First-principles data

Compound  Space group  Case  Theory  Result
Ir3Co  -  film with its surfaces parallel to the (100) planes, roughly 8 Å in thickness, outermost Co sites occupied by Rh  DFT (PBEsol)  net magnetic moment μ 0.23 μB/atom
monoclinic CsNaHgTe2  C2/m  neutral vacancy on the Na sublattice (VNa), 30-atom supercell, elemental reference states  DFT (PBEsol)  formation energy 2.48 eV